Calculated properties

Within scalar-relativistic PBE0, an isolated pair of neutral He and W atoms (lowest electronic state found, head-on collision, by centre-of-mass energy) (remark: not checked against measurements) is found to have a minimum internuclear distance at a collision energy of 300 eV of 0.4719 Å, a minimum internuclear distance at a collision energy of 1000 eV of 0.2976 Å and a minimum internuclear distance at a collision energy of 3000 eV of 0.1829 Å.
a two-atom system of uncharged H and Sn in free space (lowest electronic state found, head-on collision, by centre-of-mass energy) was studied in scalar-relativistic ωB97M-V (remark: not checked against measurements), where its minimum internuclear distance at a collision energy of 1000 eV equals 0.2016 Å and its minimum internuclear distance at a collision energy of 3000 eV equals 0.1079 Å.
Within scalar-relativistic Hartree-Fock, a two-atom system of uncharged Kr and Sb in free space (lowest electronic state found, head-on collision, by centre-of-mass energy) (remark: not checked against measurements) is found to have a minimum internuclear distance at a collision energy of 1000 eV of 0.687 Å and a minimum internuclear distance at a collision energy of 3000 eV of 0.4814 Å.
a two-atom system of uncharged Na and K in free space (lowest electronic state found, head-on collision, by centre-of-mass energy) was studied in scalar-relativistic PBE0 (remark: not checked against measurements), where its minimum internuclear distance at a collision energy of 1000 eV equals 0.401 Å and its minimum internuclear distance at a collision energy of 3000 eV equals 0.2427 Å.
a two-atom system of uncharged Al and Cl in free space (lowest electronic state found, head-on collision, by centre-of-mass energy) was studied in scalar-relativistic ωB97M-V (remark: not checked against measurements), where its minimum internuclear distance at a collision energy of 1 eV equals 1.543 Å, its minimum internuclear distance at a collision energy of 3 eV equals 1.490 Å, its minimum internuclear distance at a collision energy of 10 eV equals 1.365 Å, its minimum internuclear distance at a collision energy of 30 eV equals 1.173 Å, its minimum internuclear distance at a collision energy of 100 eV equals 0.876 Å and its minimum internuclear distance at a collision energy of 300 eV equals 0.623 Å.
a two-atom system of uncharged Mo and Bi in free space (lowest electronic state found, head-on collision, by centre-of-mass energy) was studied in scalar-relativistic ωB97M-V (remark: not checked against measurements; lacks spin-orbit coupling, which matters here), where its minimum internuclear distance at a collision energy of 1 eV equals 2.126 Å, its minimum internuclear distance at a collision energy of 3 eV equals 2.018 Å, its minimum internuclear distance at a collision energy of 10 eV equals 1.824 Å, its minimum internuclear distance at a collision energy of 30 eV equals 1.582 Å and its minimum internuclear distance at a collision energy of 100 eV equals 1.274 Å.
Within scalar-relativistic Hartree-Fock, a two-atom system of uncharged B and Ba in free space (lowest electronic state found, head-on collision, by centre-of-mass energy) (remark: not checked against measurements) is found to have a minimum internuclear distance at a collision energy of 1000 eV of 0.4175 Å and a minimum internuclear distance at a collision energy of 3000 eV of 0.2611 Å.
a two-atom system of uncharged Si and Cr in free space (lowest electronic state found, head-on collision, by centre-of-mass energy) was studied in scalar-relativistic Hartree-Fock (remark: not checked against measurements), where its minimum internuclear distance at a collision energy of 1000 eV equals 0.4439 Å and its minimum internuclear distance at a collision energy of 3000 eV equals 0.2917 Å.
Within scalar-relativistic CCSD(T), a two-atom system of uncharged N and Nb in free space (lowest electronic state found, head-on collision, by centre-of-mass energy) (remark: not checked against measurements) is found to have a minimum internuclear distance at a collision energy of 1 eV of 1.276 Å, a minimum internuclear distance at a collision energy of 3 eV of 1.240 Å, a minimum internuclear distance at a collision energy of 10 eV of 1.151 Å, a minimum internuclear distance at a collision energy of 30 eV of 1.014 Å, a minimum internuclear distance at a collision energy of 300 eV of 0.627 Å and a minimum internuclear distance at a collision energy of 1000 eV of 0.4178 Å.
a two-atom system of uncharged V and Hf in free space (lowest electronic state found, head-on collision, by centre-of-mass energy) was studied in scalar-relativistic Hartree-Fock (remark: not checked against measurements), where its minimum internuclear distance at a collision energy of 300 eV equals 0.838 Å, its minimum internuclear distance at a collision energy of 1000 eV equals 0.620 Å and its minimum internuclear distance at a collision energy of 3000 eV equals 0.4452 Å.
a two-atom system of uncharged F and Tc in free space (lowest electronic state found, head-on collision, by centre-of-mass energy) was studied in scalar-relativistic ωB97M-V (remark: not checked against measurements), where its minimum internuclear distance at a collision energy of 1000 eV equals 0.4582 Å and its minimum internuclear distance at a collision energy of 3000 eV equals 0.2995 Å.
Within scalar-relativistic ωB97M-V, a two-atom system of uncharged Mg and Co in free space (lowest electronic state found, head-on collision, by centre-of-mass energy) (remark: not checked against measurements) is found to have a minimum internuclear distance at a collision energy of 1000 eV of 0.430 Å and a minimum internuclear distance at a collision energy of 3000 eV of 0.2842 Å.
Within scalar-relativistic MP2, an isolated pair of neutral P and I atoms (lowest electronic state found, head-on collision, by centre-of-mass energy) (remark: not checked against measurements) is found to have a minimum internuclear distance at a collision energy of 1 eV of 1.884 Å, a minimum internuclear distance at a collision energy of 3 eV of 1.799 Å, a minimum internuclear distance at a collision energy of 10 eV of 1.628 Å, a minimum internuclear distance at a collision energy of 30 eV of 1.404 Å, a minimum internuclear distance at a collision energy of 100 eV of 1.098 Å and a minimum internuclear distance at a collision energy of 300 eV of 0.822 Å.
Within scalar-relativistic LDA, an isolated pair of neutral Cu and Sr atoms (lowest electronic state found, head-on collision, by centre-of-mass energy) (remark: not checked against measurements) is found to have a minimum internuclear distance at a collision energy of 1000 eV of 0.598 Å and a minimum internuclear distance at a collision energy of 3000 eV of 0.4163 Å.
Within scalar-relativistic MP2, a two-atom system of uncharged Zn and Zr in free space (lowest electronic state found, head-on collision, by centre-of-mass energy) (remark: not checked against measurements; less sure, as one determinant describes the pair poorly) is found to have a minimum internuclear distance at a collision energy of 1 eV of 2.181 Å, a minimum internuclear distance at a collision energy of 3 eV of 1.948 Å and a minimum internuclear distance at a collision energy of 10 eV of 1.629 Å.
a two-atom system of uncharged Ne and Tc in free space (lowest electronic state found, head-on collision, by centre-of-mass energy) was studied in scalar-relativistic r²SCAN (remark: not checked against measurements), where its minimum internuclear distance at a collision energy of 300 eV equals 0.680 Å, its minimum internuclear distance at a collision energy of 1000 eV equals 0.4763 Å and its minimum internuclear distance at a collision energy of 3000 eV equals 0.3113 Å.
Within scalar-relativistic ωB97M-V, an isolated pair of neutral N and I atoms (lowest electronic state found, head-on collision, by centre-of-mass energy) (remark: not checked against measurements) is found to have a minimum internuclear distance at a collision energy of 1000 eV of 0.4583 Å and a minimum internuclear distance at a collision energy of 3000 eV of 0.2922 Å.
a two-atom system of uncharged Ca and Hg in free space (lowest electronic state found, head-on collision, by centre-of-mass energy) was studied in scalar-relativistic MP2 (remark: not checked against measurements), where its minimum internuclear distance at a collision energy of 1 eV equals 2.520 Å, its minimum internuclear distance at a collision energy of 3 eV equals 2.197 Å, its minimum internuclear distance at a collision energy of 10 eV equals 1.800 Å, its minimum internuclear distance at a collision energy of 30 eV equals 1.458 Å and its minimum internuclear distance at a collision energy of 100 eV equals 1.133 Å.
a two-atom system of uncharged Tc and Pd in free space (lowest electronic state found, head-on collision, by centre-of-mass energy) was studied in scalar-relativistic ωB97M-V (remark: not checked against measurements), where its minimum internuclear distance at a collision energy of 1 eV equals 1.913 Å, its minimum internuclear distance at a collision energy of 3 eV equals 1.815 Å, its minimum internuclear distance at a collision energy of 10 eV equals 1.615 Å, its minimum internuclear distance at a collision energy of 30 eV equals 1.384 Å, its minimum internuclear distance at a collision energy of 100 eV equals 1.136 Å and its minimum internuclear distance at a collision energy of 300 eV equals 0.915 Å.
a two-atom system of uncharged Be and Tl in free space (lowest electronic state found, head-on collision, by centre-of-mass energy) was studied in scalar-relativistic LDA (remark: not checked against measurements; lacks spin-orbit coupling, which matters here), where its minimum internuclear distance at a collision energy of 1 eV equals 1.816 Å, its minimum internuclear distance at a collision energy of 3 eV equals 1.646 Å, its minimum internuclear distance at a collision energy of 10 eV equals 1.379 Å, its minimum internuclear distance at a collision energy of 30 eV equals 1.113 Å, its minimum internuclear distance at a collision energy of 100 eV equals 0.838 Å and its minimum internuclear distance at a collision energy of 300 eV equals 0.613 Å.
Within scalar-relativistic CCSD(T), a two-atom system of uncharged O and Re in free space (lowest electronic state found, head-on collision, by centre-of-mass energy) (remark: not checked against measurements) is found to have a minimum internuclear distance at a collision energy of 300 eV of 0.677 Å, a minimum internuclear distance at a collision energy of 1000 eV of 0.4797 Å and a minimum internuclear distance at a collision energy of 3000 eV of 0.3264 Å.
Within scalar-relativistic LDA, an isolated pair of neutral Mo and Tl atoms (lowest electronic state found, head-on collision, by centre-of-mass energy) (remark: not checked against measurements) is found to have a minimum internuclear distance at a collision energy of 300 eV of 0.984 Å, a minimum internuclear distance at a collision energy of 1000 eV of 0.741 Å and a minimum internuclear distance at a collision energy of 3000 eV of 0.541 Å.
a two-atom system of uncharged Sb and Te in free space (lowest electronic state found, head-on collision, by centre-of-mass energy) was studied in scalar-relativistic PBE0 (remark: not checked against measurements), where its minimum internuclear distance at a collision energy of 1000 eV equals 0.740 Å and its minimum internuclear distance at a collision energy of 3000 eV equals 0.532 Å.
a two-atom system of uncharged He and S in free space (lowest electronic state found, head-on collision, by centre-of-mass energy) was studied in scalar-relativistic r²SCAN (remark: not checked against measurements), where its minimum internuclear distance at a collision energy of 1000 eV equals 0.1763 Å and its minimum internuclear distance at a collision energy of 3000 eV equals 0.0893 Å.
Within scalar-relativistic MP2, a two-atom system of uncharged Ca and Bi in free space (lowest electronic state found, head-on collision, by centre-of-mass energy) (remark: not checked against measurements; lacks spin-orbit coupling, which matters here) is found to have a minimum internuclear distance at a collision energy of 3 eV of 2.141 Å, a minimum internuclear distance at a collision energy of 10 eV of 1.825 Å, a minimum internuclear distance at a collision energy of 30 eV of 1.519 Å and a minimum internuclear distance at a collision energy of 100 eV of 1.190 Å.
a two-atom system of uncharged P and Ru in free space (lowest electronic state found, head-on collision, by centre-of-mass energy) was studied in scalar-relativistic MP2 (remark: not checked against measurements), where its minimum internuclear distance at a collision energy of 1000 eV equals 0.535 Å and its minimum internuclear distance at a collision energy of 3000 eV equals 0.3644 Å.
a two-atom system of uncharged N and Sr in free space (lowest electronic state found, head-on collision, by centre-of-mass energy) was studied in scalar-relativistic r²SCAN (remark: not checked against measurements), where its minimum internuclear distance at a collision energy of 1 eV equals 1.542 Å, its minimum internuclear distance at a collision energy of 3 eV equals 1.444 Å, its minimum internuclear distance at a collision energy of 10 eV equals 1.262 Å, its minimum internuclear distance at a collision energy of 30 eV equals 1.062 Å, its minimum internuclear distance at a collision energy of 100 eV equals 0.836 Å and its minimum internuclear distance at a collision energy of 300 eV equals 0.624 Å.
Within scalar-relativistic ωB97M-V, an isolated pair of neutral He and Cr atoms (lowest electronic state found, head-on collision, by centre-of-mass energy) (remark: not checked against measurements) is found to have a minimum internuclear distance at a collision energy of 1000 eV of 0.2157 Å and a minimum internuclear distance at a collision energy of 3000 eV of 0.1133 Å.
a two-atom system of uncharged Si and Ni in free space (lowest electronic state found, head-on collision, by centre-of-mass energy) was studied in scalar-relativistic LDA (remark: not checked against measurements), where its minimum internuclear distance at a collision energy of 1000 eV equals 0.456 Å and its minimum internuclear distance at a collision energy of 3000 eV equals 0.3035 Å.
Within scalar-relativistic CCSD(T), a two-atom system of uncharged Sc and Tc in free space (lowest electronic state found, head-on collision, by centre-of-mass energy) (remark: not checked against measurements) is found to have a minimum internuclear distance at a collision energy of 3 eV of 1.551 Å, a minimum internuclear distance at a collision energy of 10 eV of 1.413 Å, a minimum internuclear distance at a collision energy of 30 eV of 1.239 Å, a minimum internuclear distance at a collision energy of 100 eV of 1.009 Å, a minimum internuclear distance at a collision energy of 300 eV of 0.801 Å and a minimum internuclear distance at a collision energy of 1000 eV of 0.579 Å.
Within scalar-relativistic LDA, a two-atom system of uncharged Ne and K in free space (lowest electronic state found, head-on collision, by centre-of-mass energy) (remark: not checked against measurements) is found to have a minimum internuclear distance at a collision energy of 1000 eV of 0.3829 Å and a minimum internuclear distance at a collision energy of 3000 eV of 0.2336 Å.
a two-atom system of uncharged Ga and Br in free space (lowest electronic state found, head-on collision, by centre-of-mass energy) was studied in scalar-relativistic ωB97M-V (remark: not checked against measurements), where its minimum internuclear distance at a collision energy of 1 eV equals 1.720 Å, its minimum internuclear distance at a collision energy of 3 eV equals 1.655 Å, its minimum internuclear distance at a collision energy of 10 eV equals 1.507 Å, its minimum internuclear distance at a collision energy of 30 eV equals 1.300 Å, its minimum internuclear distance at a collision energy of 100 eV equals 1.033 Å and its minimum internuclear distance at a collision energy of 300 eV equals 0.809 Å.